Simulation summary

intermetallic Co$_2$PdPtNi$_8$ (C2/m, #12); PBEsol; energy of mixing from CoPdNi4 and CoPtNi4 in the Cmmm structure -2.286 meV/atom; Poisson's ratio (Hill average) 0.295; longitudinal speed of sound in a polycrystal 5.873 km/s; transverse speed of sound in a polycrystal 3.168 km/s; elastic Debye temperature 470.2 K